Computed values

We ran r2SCAN meta-GGA on Ba2GeSiN4 in Cmc2_1 and found that its crystallographic density Dx is 5.64 g cm⁻³, its energy above the lowest-energy combination of other phases is 10 meV per atom and its cohesive energy per atom is 4.99 eV atom⁻¹.

We ran r2SCAN meta-GGA on ordered W0.3125Mo0.6875 in Pm and found that its crystallographic density Dx is 13.04 g cm⁻³, its energy above the lowest-energy combination of other phases is 4 meV per atom, its cohesive energy per atom is 6.36 eV atom⁻¹ and its D(EF) is 0.53 per eV per atom.

When Ba3SiTeSe4 in P4/ncc is calculated with r2SCAN meta-GGA, the crystallographic density Dx is 4.97 g cm⁻³, the energy above the lowest-energy combination of other phases is 45 meV per atom and the cohesive energy per atom is 4.33 eV atom⁻¹.

When Bi2Hf31Ti11O88 (bismuth hafnium titanium oxide) in P1 is calculated with r2SCAN meta-GGA, the crystallographic density Dx is 8.99 g cm⁻³, the energy above the lowest-energy combination of other phases is 44 meV per atom and the cohesive energy per atom is 7.33 eV atom⁻¹.

When Ta2S3 (tantalum sulfide) in P-62m is calculated with r2SCAN meta-GGA, the crystallographic density Dx is 8.54 g cm⁻³, the cohesive energy per atom is 5.86 eV atom⁻¹ and the D(EF) is 0.456 per eV per atom.

We ran r2SCAN meta-GGA on Sr2Bi3FeO12 (strontium bismuth iron oxide) in P-31m and found that its crystallographic density Dx is 6.40 g cm⁻³ and its cohesive energy per atom is 4.27 eV atom⁻¹.

We ran r2SCAN meta-GGA on Ni5Cu10C2 (nickel copper carbide) in P3m1 and found that its crystallographic density Dx is 8.79 g cm⁻³, its energy above the lowest-energy combination of other phases is 90 meV per atom, its cohesive energy per atom is 4.47 eV atom⁻¹ and its D(EF) is 0.44 per eV per atom.

We ran r2SCAN meta-GGA on rock-salt thorium nitride and found that its crystallographic density Dx is 11.83 g cm⁻³, its cohesive energy per atom is 7.09 eV atom⁻¹ and its D(EF) is 0.51 per eV per atom. In experiments on it, the density is 11.91 g/cm³ (B1) and the cohesive energy is 1426 kJ/mol (heats of formation).

When Hf2Zr6B5AsN4 in P6_3/mmc is calculated with r2SCAN meta-GGA, the crystallographic density Dx is 8.09 g cm⁻³, the energy above the lowest-energy combination of other phases is 122 meV per atom, the cohesive energy per atom is 6.91 eV atom⁻¹ and the D(EF) is 0.19 per eV per atom.

We ran r2SCAN meta-GGA on NdYB2N4 in C2 and found that its crystallographic density Dx is 5.51 g cm⁻³ and its energy above the lowest-energy combination of other phases is 18 meV per atom.

We ran r2SCAN meta-GGA on TaMo2C3 (tantalum molybdenum carbide) in P6_3/mmc and found that its crystallographic density Dx is 10.66 g cm⁻³, its energy above the lowest-energy combination of other phases is 54 meV per atom, its cohesive energy per atom is 7.29 eV atom⁻¹ and its D(EF) is 0.26 per eV per atom.

We ran r2SCAN meta-GGA on Fe4AlB6 (iron aluminum boride) in Cmmm and found that its crystallographic density Dx is 5.66 g cm⁻³, its energy above the lowest-energy combination of other phases is 119 meV per atom, its cohesive energy per atom is 5.52 eV atom⁻¹ and its D(EF) is 0.31 per eV per atom.

We ran r2SCAN meta-GGA on Pm30CdN30S in R-3 and found that its crystallographic density Dx is 7.86 g cm⁻³.

We ran HSEsol on In17TaSb6S36 in Pm and found that its crystallographic density Dx is 4.85 g cm⁻³.

When Ag8Al7TcF32 (silver aluminum technetium fluoride) in P-1 is calculated with r2SCAN meta-GGA, the crystallographic density Dx is 4.82 g cm⁻³ and the cohesive energy per atom is 4.54 eV atom⁻¹.

When Lu3Au3Sb4 (lutetium gold antimonide) in I-43d is calculated with DFT (PBEsol), the crystallographic density Dx is 11.66 g cm⁻³.

We ran r2SCAN meta-GGA on Re3B (rhenium boride) in P6_3/mcm and found that its crystallographic density Dx is 17.97 g cm⁻³, its cohesive energy per atom is 7.12 eV atom⁻¹ and its D(EF) is 0.616 per eV per atom. Measurements on Re3B (Cmcm) find a density of 19.4 g/cm³.

When MgBe3Po2Te2 in P3m1 is calculated with r²SCAN+rVV10, the crystallographic density Dx is 5.96 g cm⁻³, the energy above the lowest-energy combination of other phases is 84 meV per atom and the cohesive energy per atom is 3.28 eV atom⁻¹.

When wurtzite zinc telluride in P6_3mc is calculated with r2SCAN meta-GGA, the crystallographic density Dx is 5.60 g cm⁻³, the energy above the lowest-energy combination of other phases is 6 meV per atom and the cohesive energy per atom is 2.43 eV atom⁻¹. Experimentally, ZnTe (F-43m) has a cohesive energy of 109 kcal/mol. Experimentally, ZnTe (zincblende, F-43m) has a density of 5.636 g/cm³.

We ran r²SCAN+U+rVV10 on Co2O3 in Cm and found that its crystallographic density Dx is 5.41 g cm⁻³ and its energy above the lowest-energy combination of other phases is 250 meV per atom. As measured, Co2O3 (phase not stated) has a density of 5.18 g/cm³ (288 to 298 K).

We ran r²SCAN+D4 on HgScIO6 in P-31c and found that its crystallographic density Dx is 6.62 g cm⁻³ and its energy above the lowest-energy combination of other phases is -10 meV per atom.

When the Y-Cu compound YCu in Cmcm is calculated with r2SCAN meta-GGA, the crystallographic density Dx is 5.88 g cm⁻³, the energy above the lowest-energy combination of other phases is 11 meV per atom, the cohesive energy per atom is 4.24 eV atom⁻¹ and the D(EF) is 0.83 per eV per atom.

We ran r²SCAN+rVV10 on NaMgGeSe3 in C2/m and found that its crystallographic density Dx is 4.12 g cm⁻³, its energy above the lowest-energy combination of other phases is 30 meV per atom and its cohesive energy per atom is 3.51 eV atom⁻¹.

When InAlSi2Se6 in I4/mcm is calculated with r²SCAN+rVV10, the crystallographic density Dx is 3.91 g cm⁻³, the energy above the lowest-energy combination of other phases is 64 meV per atom and the cohesive energy per atom is 3.82 eV atom⁻¹.